Simulation summary

r²SCAN predicts that a (11-20)-oriented rhombohedral Ca4CoO6 surface (#167) (remark: on (11−20), C nearest to Ca, H to O) has an energy of CH4's fragments side by side in the try's functional of 0.79 eV.